Computed values

With DFT (r2SCAN), we obtain for Pt substituting for Hg in Cu2HgSnTe4 (I-42m) (1 in 4) a unit-cell edge length a of 6.207 Å, a lattice parameter c of 12.33 Å, a mean distance between the dopant and its 4 nearest neighbours of 2.610 Å and a ΔV_atom/V_atom of -1.979 %.